1. oxygen-vacancy–nitrogen complex near the interface of an amorphous HfO2 film on amorphous InGa3Zn2O8, 1.0 Å into the a-HfO2 from interface 1: HSE06 hybrid DFT (remark: one site in one model; shallow levels aren't counted; the defect moves or rebonds away from this site; includes a wider rearrangement of the stack; a more oxidized form may be more stable) lowest-formation-energy charge state with the Fermi level at the valence band edge of amorphous InGa3Zn2O8 5 e